With HSE06, we obtain for PbBi6O20P4 (space group P-1) a calculated bandgap of 4.70 eV.
Calculations on InLiI4 (space group P2_1/c) with r²SCAN+rVV10 yield a calculated bandgap of 2.64 eV.
With r²SCAN+rVV10, we obtain for HgKCl3 (space group C2/m) a calculated bandgap of 3.06 eV.
With HSE06, we obtain for Ce3NaRb3Se8 (space group R-3m) a calculated bandgap of 1.55 eV.